{"compound": "Al2SiO5 in the amorphous state", "system": "reaction Al-O + HBr → Al-Br + H-O of one molecule with one Al-O bond, at one 1.92 Å bond picked for a low transition state and for a low product, with the attacked Al bonded to 5 O, and the leaving O to 3 Al at angles of 124° and 127° to the bond, with the molecule beside it, before it reacts", "method": "r2SCAN+rVV10", "remark": "a learned potential made the glass", "separation between the Al under attack and the departing O [angstrom]": 1.92, "d(Al–Br) between the attacked atom and the Br from the molecule [angstrom]": 3.57, "Br(molecule)–H(transferred) distance [angstrom]": 1.50, "distance between the leaving O and the transferred H [angstrom]": 3.89}
{"compound": "ζ-niobia", "system": "substitutional Co on the Nb site (CoNb)", "method": "HSE06", "remark": "a further charge may be stable; this method missed its lab check", "max. stable charge state q [e]": 5, "q_min (lowest stable charge state) [e]": -3}
{"compound": "α-cristobalite SiO2(101) with 4.9 F atoms per nm²", "system": "etch step (*O)SiF3 + F(g) → *O• + SiF4(g) (F• breaking the last Si-O back bond, from the Si side; once the site has reacted with 2 HF), lateral cell area of 1.63 nm²", "method": "r2SCAN+rVV10", "remark": "not checked against measurements", "reactant adsorption energy before reaction (negative means binding) [eV]": -0.23, "net reaction energy including product desorption, relative to the separated reactants [eV]": -0.72, "reaction energy before product desorption, relative to the separated reactants [eV]": -1.14, "E_des(product) [eV]": 0.41}
{"compound": "β-ZrF4(100) slab", "system": "ligand transfer F* + TiCl4 → Cl* + TiFCl3, which hands Cl to a top Zr atom (originally bonded to 6 F; already with 2 Cl in place of as many F), lateral cell area of 1.54 nm²", "method": "r2SCAN+rVV10", "ΔZPE of adsorption before reaction [eV]": 0.03}
{"compound": "Ag atom inserted into amorphous GeSe2", "system": "q = -1, midgap Fermi level, mean over the most stable site in each supercell", "method": "r2SCAN+rVV10 on r2SCAN geometries", "remark": "not checked against measurements; a learned potential made the glass; the guest binds to a flaw of the glass in some cells", "dissolution energy relative to bulk Ag [eV]": -0.13, "solution energy relative to a free Ag atom [eV]": -3.30}
{"compound": "clean W(110) surface", "system": "band of the twist of CH2 bonded to C and Ru (mixed with the rock of CH2 bonded to C and Ru; 2 modes per cell) at the reacting site after the step Ru(dmbd)(CO)3 → Ru(dmbd)(CO)2* + CO* (dmbd = 2,3-dimethylbutadiene), lateral cell size 1.1 nm²", "method": "PBEsol", "remark": "not checked against measurements; the product may have lower forms", "IR band intensity per simulation cell (electric field along the surface normal) [km/mol]": 3.0}
{"compound": "H-free a-SiO_xC_y with 9 at.% C (cell composition Si42C10O64)", "system": "reaction Si-C + H2S → Si-SH + H-C of one molecule with one Si-C bond, at one 1.89 Å bond picked as typical, with the attacked Si bonded to 2 O and 2 C, and the leaving C to 4 Si at angles of 82°, 112° and 120° to the bond, with the molecule beside it, before it reacts", "method": "r2SCAN+rVV10", "remark": "the glass is a bond-switching model", "Bader charge on Si at the site of attack [e]": 3.03, "Bader charge on the leaving C atom [e]": -2.74, "q_Bader(S of the molecule) [e]": 0.08, "Bader charge on the transferred H atom [e]": -0.02}
{"compound": "amorphous 10:1:1 indium-gallium-zinc oxide", "system": "In atom (bonded to 5 O; 3.48 Å from the defect) at interstitial H (charge +1; as a hydroxyl; nearest metals In at 2.6 Å, In at 2.6 Å, Zn at 2.7 Å, In at 2.8 Å and In at 3.3 Å)", "method": "HSE06 on r2SCAN geometries", "remark": "such values missed their lab check, which had only other elements; a learned potential made the glass", "¹¹⁵In NMR quadrupolar coupling parameter C_Q [MHz]": 297}
{"compound": "zinc-blende cadmium telluride", "space_group": "F-43m, no. 216", "system": "interstitial P (P(i))", "method": "HSE06", "remark": "a lower state may be missing; a charge may not be stable; this method missed its lab check on levels", "zero-phonon line energy E_ZPL for capture of a hole by the defect with charge 0 [eV]": 0.91, "reorganization energy for hole capture by the q = 0 defect [eV]": 0.83}
{"compound": "wurtzite gallium(III) nitride", "space_group": "P6_3mc, no. 186", "system": "Zn-Cd pair (ZnGa–CdGa), charge 0, spin 1, about C1 symmetry, nucleus: Ga with 4 N at 1.94 to 1.95 Å, 4.77 Å from the atom with the most spin", "method": "r2SCAN on HSE06 geometries", "remark": "the isotropic part lacks core polarization; in a test radical the isotropic part was over 25% off the all-electron value", "⁶⁹Ga isotropic hyperfine coupling [MHz]": -29.7, "Ga-69 dipolar hyperfine constant A_dip (A∥ = A_iso + 2A_dip) [MHz]": 0.50}
{"compound": "non-crystalline Ga-Zn oxide of metal composition Ga:Zn = 1:5", "system": "Zn atom (with a share of the trapped electrons; neighbours O at 1.92, 1.94 and 2.01 Å; nearest metal Zn at 2.47 Å; 4.43 Å from the defect) at interstitial H (charge -1; as a hydroxyl; nearest metals Ga at 2.2 Å, Ga at 2.5 Å, Zn at 2.6 Å, Zn at 2.6 Å and Zn at 2.9 Å)", "method": "HSE06 ΔSCF on r2SCAN geometries", "remark": "not checked against measurements; a learned potential made the glass; it may ionize in a larger cell; metals trap two of the electrons, and in HSE06 such forms are almost never as stable as charge +1; without the cell's charged background, about 0.2 eV higher per unit of positive charge", "Zn 2p XPS binding energy shift vs. the mean over Zn atoms in the defect-free film [eV]": -0.27}
{"compound": "non-crystalline Ga-Zn oxide of metal composition Ga:Zn = 1:1", "system": "Zn atom (bonded to 4 O; 3.66 Å from the defect) at an O vacancy (charge +2; the missing O was bonded to 2 Ga and 2 Zn; nearest metals Ga at 1.8 Å, Ga at 2.0 Å, Zn at 2.1 Å, Zn at 2.6 Å and Zn at 3.4 Å)", "method": "HSE06 on r2SCAN geometries", "remark": "such values missed their lab check; a learned potential made the glass", "⁶⁷Zn quadrupolar coupling constant C_Q [MHz]": 40.6}
{"compound": "3C-gallium(III) phosphide", "system": "vacancy-O pair (VGa–OP), charge -1, spin 1/2, about C1 symmetry, nucleus: P with 3 Ga at 2.33 to 2.37 Å, with the most spin", "method": "HSE06", "remark": "the isotropic part lacks core polarization", "isotropic component of the phosphorus-31 hyperfine tensor [MHz]": 535, "anisotropic part of the ³¹P hyperfine tensor, (A∥ − a_iso)/2 [MHz]": 137}
{"compound": "gaseous In(SiH3)3", "system": "name: tris(silyl)indium", "method": "binary-encounter-Bethe (BEB) theory on G0W0 levels//ωB97X-D3(BJ)", "remark": "not checked against measurements", "energy of the electron-impact ionisation cross-section maximum [eV]": 58}
{"compound": "non-crystalline In-Ga oxide of metal composition In:Ga = 2:1", "system": "Ga atom (neighbours O at 1.83, 1.83 and 1.84 Å; H at 1.57 Å; nearest metal In at 3.21 Å; 1.58 Å from the defect) at interstitial H (charge -1; as H on metal; nearest metals Ga at 1.6 Å, In at 2.1 Å, In at 2.6 Å, In at 3.2 Å and In at 3.5 Å)", "method": "HSE06 on r2SCAN geometries", "remark": "such values missed their lab check; a learned potential made the glass; usually not the lowest form at this charge", "⁷¹Ga quadrupole coupling constant (C_Q) [MHz]": 10.2, "EFG tensor asymmetry": 0.38}
{"compound": "substrate-free Hf0.5Zr0.5O2 film 6 cation layers thick, cut parallel to the (110) plane of the tetragonal P42/nmc crystal", "system": "indexed using lattice parameters 3.6, 3.6 and 5.2 Å, alternating planes of hafnium and zirconium, uptake of 1 HCl per 26 Å² cell on each face", "method": "r2SCAN on r2SCAN+rVV10 geometries", "remark": "not checked against measurements; the bare film is only metastable; it may have no barrier to the lower form; only metastable", "adsorption energy per HCl relative to the bare film (negative if favorable) [eV]": -1.710}
{"compound": "c-silicon", "system": "O-Pt pair (O(i)–Pt(Si)), total spin moment of 0 μB in the 0 charge state and 1 μB in the -1 charge state", "method": "r2SCAN", "remark": "such values missed their lab check", "full width at half maximum of the emission band at 0 K for hole capture at charge -1 [eV]": 0.10}
{"compound": "non-crystalline In-Ga oxide of metal composition In:Ga = 1:5", "system": "O atom (bonded to 1 In and 2 Ga at 1.88 to 2.13 Å), melt-quench model no. 4, without defects", "method": "r2SCAN with semicore states", "remark": "such values missed their lab check; a learned potential made the glass", "nuclear quadrupole coupling constant C_Q of ¹⁷O [MHz]": -4.16}
{"compound": "monoclinic HfO2", "space_group": "P21/c", "system": "Mg on Hf's site next to S on O's site, in its lowest form at each charge", "method": "HSE06", "remark": "not checked against measurements", "minimum principal component of the elastic dipole tensor, charge state +2, Fermi level at the valence band maximum (positive for expansion) [eV]": 5.8, "intermediate principal value of the force dipole tensor (elastic dipole, positive for dilation of the crystal) in the +2 charge state, E_F at the valence band top [eV]": 13.7, "P_max(q = +2, E_F = E_VBM), largest eigenvalue of the elastic dipole tensor (positive = expansion) [eV]": 14.4}
{"compound": "Ta3N5 in the amorphous state", "system": "reaction Ta-N + NH3 → Ta-NH2 + H-N of one molecule with one Ta-N bond, single 1.97 Å bond picked for low TS energy, attacked Ta 5-fold coordinated by N, leaving N 3-fold coordinated by Ta with its other bonds at 100° and 135° to this one", "method": "transition-state theory on r2SCAN+rVV10", "remark": "not checked against measurements; a learned potential made the glass; other bonds change too; may be several orders of magnitude too high; the search is unsure in glasses with a metal; the attacked bond doesn't fully break; no tunnelling or back reaction", "log10(r/s⁻¹) for the per-bond rate r at 25 °C and an equilibrium gas pressure of 1 bar": -1.2}
{"compound": "layered hexagonal (held flat) AlN with Be on 8.33% of the cation sites and Hf on 8.33% of the cation sites", "system": "stress-free, one quasi-random Al40Be4Hf4N48 cell", "method": "PBEsol", "remark": "not checked against measurements", "unit-cell parameter a [angstrom]": 3.309, "cell length c [angstrom]": 4.229}
{"compound": "gaseous GaCl3(thf)", "system": "name: trichloro(tetrahydrofuran)gallium", "method": "G0W0@ωB97X-D3(BJ)//ωB97X-D3(BJ)", "ionisation energy of occupied level 1, counted from the highest, degenerate levels grouped [eV]": 11.1}
{"compound": "non-crystalline In-Ga oxide of metal composition In:Ga = 1:1", "system": "Ga atom (bonded to 4 O; 3.31 Å from the defect) at an O vacancy holding two H (charge 0; as two H on metals; the missing O was bonded to 2 In and 2 Ga; nearest metals Ga at 2.2 Å, Ga at 2.2 Å, In at 2.3 Å, In at 2.8 Å and In at 3.4 Å)", "method": "r2SCAN", "remark": "such values missed their lab check; a learned potential made the glass", "⁷¹Ga quadrupole coupling constant (C_Q) [MHz]": -18.9, "EFG tensor asymmetry": 0.62}
{"compound": "bare Ta(110) surface", "system": "ordered monolayer of the thiol C12H23F3S (R-SH → RS* + ½ H2, R = 12,12,12-trifluorododecyl), grafting density 3.72 molecules/nm², 2 per simulation cell", "method": "rev-vdW-DF2", "remark": "this kind of calculation missed its lab check", "monolayer height, measured from the uncoated surface's highest atom to the molecules' highest atom with H omitted [angstrom]": 13.8}
{"compound": "amorphous In-Zn oxide (In:Zn = 1:1)", "system": "O atom (bonded to 3 In and 1 Zn; 2.95 Å from the defect) at interstitial H (charge -1; as H on metal; nearest metals Zn at 1.6 Å, In at 2.0 Å, In at 2.7 Å, Zn at 2.7 Å and Zn at 2.8 Å)", "method": "HSE06 on r2SCAN geometries", "remark": "such values missed their lab check; a learned potential made the glass; usually not the lowest form at this charge; includes a lasting rearrangement of the glass", "nuclear quadrupole coupling constant C_Q of ¹⁷O [MHz]": -2.41}
{"compound": "an extra Mo atom in amorphous WO3", "system": "charge +6, mean over cells", "method": "r2SCAN", "remark": "not checked against measurements; a learned potential made the glass; a saddle is unconfirmed; a lower path may be missing; the glass settles at the lowest site, which raises the barrier", "barrier to diffuse 10 Å from its lowest-energy site [eV]": 3.21}
{"compound": "beta-Ga2O3", "space_group": "C2/m", "system": "C on O's site next to S on O's site, in its lowest form at each charge", "method": "HSE06", "remark": "not checked against measurements", "V_rel (q = 0) [Å^3]": 15.7, "biaxial strain coefficient of the formation energy, (001) plane, tensile strain positive, charge state q = 0 [meV/%]": -384, "slope of defect formation energy vs. axial tensile strain, uniaxial stress in the [100] direction, q = 0 [meV/%]": -101}
{"compound": "bixbyite In2O3", "space_group": "Ia-3", "system": "Pb on In's site, C2-symmetric In site, charge +1, no free-carrier scattering, 1e20 defects/cm³", "method": "r2SCAN + T-matrix and Boltzmann transport", "remark": "this method missed its lab check on dopants that give free carriers; the defect's scattering is probably a little low", "reduction in lattice thermal conductivity at room temperature [%]": 8.2, "additional thermal resistivity at room temperature [m K/kW]": 6.7}
{"compound": "gaseous Mn(OH)(Me-amd)⁻", "system": "quintet, anion of: (N,N'-dimethylacetamidinato)(hydroxo)manganese", "method": "PBE0-D3(BJ)//ωB97X-D3(BJ)", "relative electronic energy of the septet state (quintet = 0) [eV]": 0.13}
{"compound": "bare Ti(0001) surface", "system": "ordered monolayer of the phosphonic acid C18H39O3P (R-PO(OH)2 → RPO3H* + ½ H2, R = octadecyl)", "method": "rev-vdW-DF2", "remark": "not checked against measurements; r2SCAN+rVV10's magnetism here may be an artefact; a small difference, which magnifies errors; at one density or more, without spin, though the layer may be magnetic; at one density or more, a packing that reacted further is lower, so the layer may not last", "differential reaction energy per molecule from 3.85 to 4.49 molecules/nm² (negative = favorable) [eV]": -6.8}
{"compound": "Cd-doped AlSb (F-43m, 2.7×10²⁰ cm⁻³, 1.56% of Al sites substituted)", "system": "periodic dopant array, charge state q = 0, cell fixed to the undoped r2SCAN+rVV10 lattice, no SOC", "method": "LAK on r2SCAN geometries", "remark": "not checked against measurements", "v_doped/v_undoped (band velocity at the Fermi surface, supercell folding corrected)": 0.90, "unfolded-band spectral weight at k_F [%]": 78, "Cd-projected weight of the band at E_F [%]": 3.1, "fraction of the band on the replaced host atom prior to doping, at the Fermi surface [%]": 0.2}
{"compound": "amorphous 2:3:1 indium-gallium-zinc oxide", "system": "O atom (bonded to 2 In and 2 Ga at 1.85 to 2.38 Å), melt-quench model no. 7, without defects", "method": "r2SCAN with semicore states", "remark": "such values missed their lab check; a learned potential made the glass", "nuclear quadrupole coupling constant C_Q of ¹⁷O [MHz]": -4.02}